crystal; space group; system; theory; result
ScTiH4; R-3m; -; rev-vdW-DF2; volume per atom 8.0 Å^3/atom
TlCu3O2; P-3m1; temperature: 300; Boltzmann equation in PET-MAD, on a structure that the potential relaxed and DFT didn't; mean relative phonon linewidth at 300 K (BTE, machine-learning potential) 12.79 %